[r2SCAN] Ti3Nb2Fe7 in P-3m1: G-modulus = 79 GPa, modulus of elasticity = 202 GPa
[r2SCAN] VCr3Al2 in P4mm: G-modulus = 102 GPa, modulus of elasticity = 235 GPa
[r2SCAN+U] vanadium(II) oxide in Cmcm: G-modulus = 108 GPa, modulus of elasticity = 272 GPa
[r2SCAN] YMn3Ga2 in P6/mmm: G-modulus = 68 GPa, modulus of elasticity = 158 GPa
[r2SCAN] Fe5Ni5Si6 in Amm2: G-modulus = 79 GPa, modulus of elasticity = 208 GPa
[r2SCAN+rVV10] CaAuAs in P63/mmc: G-modulus = 35 GPa, modulus of elasticity = 89 GPa
[r2SCAN+U] lithium iron(II) phosphate in Pnma: G-modulus = 51 GPa, modulus of elasticity = 131 GPa
[r2SCAN] Sc3Ni4Pd8In in I4/mmm: G-modulus = 67 GPa, modulus of elasticity = 175 GPa
[r2SCAN+rVV10] SnS3 in P21/m: G-modulus = 14 GPa, modulus of elasticity = 37 GPa
[r2SCAN+U] NaFe3Pd2O9 in R-3c: G-modulus = 68 GPa, modulus of elasticity = 182 GPa
[r2SCAN] Ca3La2Fe2Nb2As2N6S in I4/mmm: G-modulus = 60 GPa, modulus of elasticity = 149 GPa
[r2SCAN] Zr18Mo8NiSi in P-6m2: G-modulus = 41 GPa, modulus of elasticity = 112 GPa
[r2SCAN] Cs5Ca10Br2Cl2F21 in C2: G-modulus = 25 GPa, modulus of elasticity = 64 GPa
[r2SCAN+U+rVV10] Fe2O3·5H2O in C2: G-modulus = 15 GPa, modulus of elasticity = 39 GPa
[r2SCAN] low-cristobalite gallium(III) phosphate: G-modulus = 25 GPa, modulus of elasticity = 53 GPa
[PBEsol] Li5Ba4B30 in P4/m: G-modulus = 134 GPa, modulus of elasticity = 308 GPa
[r2SCAN] Zr2Re3Zn in P63/mmc: G-modulus = 86.3 GPa, modulus of elasticity = 229 GPa
[r2SCAN] Ga2AlAs3 in Imm2: G-modulus = 47 GPa, modulus of elasticity = 116 GPa
[r2SCAN+U] Ca2YCuOs4O14 in C2: G-modulus = 93 GPa, modulus of elasticity = 240 GPa
[r2SCAN] Hf4FeC3 in P63/mmc: G-modulus = 118 GPa, modulus of elasticity = 288 GPa
[r2SCAN] CaMg2I6 in P-31m: G-modulus = 12 GPa, modulus of elasticity = 32 GPa
[r2SCAN] ScMgCBr in P63mc: G-modulus = 36 GPa, modulus of elasticity = 93 GPa
[r2SCAN] MnInGaAlO6 in P3m1: G-modulus = 77 GPa, modulus of elasticity = 205 GPa
[r2SCAN] Fe4CuAl5 in P4/m: G-modulus = 82 GPa, modulus of elasticity = 205 GPa
[r2SCAN] Y2Mn2Cm2O5Te2F2 in C2: G-modulus = 34 GPa, modulus of elasticity = 89 GPa
[r2SCAN] Mn11IrPd6 in Pmm2: G-modulus = 64 GPa, modulus of elasticity = 164 GPa
[r2SCAN+rVV10] As2Po2Te in R-3m: G-modulus = 23 GPa, modulus of elasticity = 57 GPa
[r2SCAN] Mn5Fe2S8 in I4/mmm: G-modulus = 40 GPa, modulus of elasticity = 103 GPa
[r2SCAN+U] cotunnite-type manganous fluoride in Pnma: G-modulus = 29 GPa, modulus of elasticity = 79 GPa; vs observed: MnF2 (rutile, P42/mnm): shear modulus = 29.99 GPa (293 K, Hill average of single-crystal constants, pulse ultrasonic)
[r2SCAN] RuIr3 in P63/mmc: G-modulus = 150 GPa, modulus of elasticity = 397 GPa
[r2SCAN] GdCuZn2Cr8S16 in R3m: G-modulus = 32 GPa, modulus of elasticity = 86 GPa
[PBEsol] La3Pt2Au3Bi in P-62m: G-modulus = 28 GPa, modulus of elasticity = 75 GPa